{"compound": "Al2O3", "space_group": "Pna21", "method": "r2SCAN", "total (electronic + ionic) dielectric constant": 11.3, "observed": "Al2O3 (phase not stated): static permittivity = 9 (at 0.1 GHz)"}
{"compound": "KNa2B3O6", "space_group": "#14", "method": "r2SCAN", "total (electronic + ionic) dielectric constant": 7.1}
{"compound": "RbSc(SeO3)2", "space_group": "#186", "method": "r2SCAN", "total (electronic + ionic) dielectric constant": 9.7}
{"compound": "Si2O(PO4)2", "space_group": "P-1", "method": "r2SCAN", "total (electronic + ionic) dielectric constant": 6.5}
{"compound": "LiScBr4", "space_group": "#13", "method": "r2SCAN", "total (electronic + ionic) dielectric constant": 11.4}
{"compound": "Al2WO6", "space_group": "#162", "method": "r2SCAN", "total (electronic + ionic) dielectric constant": 24.3}
{"compound": "Na3BO3", "space_group": "#14", "method": "PBEsol", "total (electronic + ionic) dielectric constant": 7.7}
{"compound": "rhombohedral PbZrO3", "space_group": "#161", "method": "r2SCAN", "total (electronic + ionic) dielectric constant": 58.1, "observed": "PbZrO3 (Pbam): static permittivity = 80 (ceramic, 298 K)"}